{"compound": "Zn2Au3AgPd4", "space_group": "Amm2", "method": "GGA-PBEsol", "incompressibility [GPa]": 170}
{"compound": "Au5AgLa2Ca", "space_group": "Amm2", "method": "GGA-PBEsol", "incompressibility [GPa]": 72}
{"compound": "Zr3Co2Si4", "space_group": "C2/m", "method": "SevenNet-0 (machine-learned potential)", "incompressibility [GPa]": 156}
{"compound": "Bi2HgRb2Cs2", "space_group": "R-3m", "method": "GGA-PBEsol", "incompressibility [GPa]": 10}